compound & case & functional & remark & O K-edge XAS onset shift vs. the same atom in the defect-free structure [eV] & E$_{centroid}$(with defect) − E$_{centroid}$(without defect) for the same atom's O K-edge absorption [eV] \\
\hline
amorphous InGaZnO$_{4}$ generated with a cooling rate of 270 K/ps & O atom (neighbours Ga at 1.89 Å (which has 4 O), Ga at 1.91 Å (4 O), Ga at 1.98 Å (4 O); 1.68 Å from the defect) at an O vacancy (charge +2; the missing O was bonded to 1 In and 2 Ga; nearest metals Ga at 1.6 Å, Ga at 2.1 Å, In at 2.3 Å, In at 3.3 Å and Zn at 3.6 Å) & LAK with a full core hole on r2SCAN geometries & such values missed their lab check; a learned potential made the glass; includes a lasting rearrangement of the glass & 0.07 & -0.43 \\
amorphous InGaZnO_x (In/Ga/Zn molar ratio 2/1/3) & O atom (neighbours Ga at 1.92 Å (which has 5 O), Zn at 1.98 Å (5 O), Zn at 1.98 Å (4 O), Ga at 2.14 Å (4 O); 2.7 Å from the defect) at an O vacancy (charge 0; the missing O was bonded to 1 In, 1 Ga and 2 Zn; nearest metals Ga at 1.7 Å, In at 1.9 Å, Zn at 2.0 Å, Zn at 2.6 Å and Ga at 2.8 Å) & r2SCAN with a full core hole & such values missed their lab check; a learned potential made the glass; it may ionize in a larger cell & 0.03 & 0.13 \\
amorphous indium zinc oxide with an atomic In:Zn ratio of 2:1 & O atom (neighbours Zn at 1.88 Å (which has 4 O), Zn at 2.01 Å (5 O), In at 2.12 Å (6 O); 2.95 Å from the defect) at an O vacancy (charge +2; the missing O was bonded to 2 In and 1 Zn; nearest metals In at 2.1 Å, Zn at 2.4 Å, In at 3.0 Å, Zn at 3.0 Å and In at 3.2 Å) & LAK with a full core hole on r2SCAN geometries & such values missed their lab check; a learned potential made the glass; includes a lasting rearrangement of the glass & -0.48 & 0.04 \\
amorphous InGaZnO_x (In/Ga/Zn molar ratio 1/3/6) & O atom (of a hydroxyl; neighbours Ga at 1.87 Å (which has 5 O), Zn at 2.05 Å (4 O); H at 1.022 Å; 1.02 Å from the defect) at interstitial H (charge +1; as a hydroxyl; nearest metals Ga at 2.4 Å, Ga at 2.5 Å, Zn at 2.6 Å, Zn at 2.7 Å and Ga at 2.9 Å) & r2SCAN with a full core hole & such values missed their lab check; a learned potential made the glass & 1.26 & 0.83 \\